DFT results

DFT-LDA predicts that a 2D sheet of WReMoS<sub>6</sub> (remark: doubtful: it includes the strain energy of another functional's geometry) has a mixing enthalpy ΔH<sub>mix</sub> with respect to WMo<sub>2</sub>S<sub>6</sub> and WRe<sub>2</sub>S<sub>6</sub> in the same 2D structure of 2.413 meV/atom.